Calculated properties

| crystal | symmetry | method | magnetic moment per atom [μB/atom] |
|---|---|---|---|
| MnICl | P3m1, no. 156 | r2SCAN+rVV10 | 0.00 |